Computed values

Formula	Case	Theory	Remark	Result
P21/c monoclinic phase of ZrO$_2$ with Ba dopants at 3.12% of cation sites and charge-neutralizing O vacancies at 1.56% of sites	epitaxial constraint: polar phase (001), biaxial strain +3%, orientation of lowest energy for this phase, 1 SQS, Zr$_{31}$BaO$_{63}$	HSE06 on r2SCAN+rVV10 geometries	not checked against measurements	calculated band gap (counting any defect levels) 5.22 eV
gas-phase dissociation tBuBr → tBu + Br	parent molecule: tert-butyl bromide	ωB97M-V//ωB97X-D3(BJ)	not checked against measurements	0 K bond dissociation energy 2.89 eV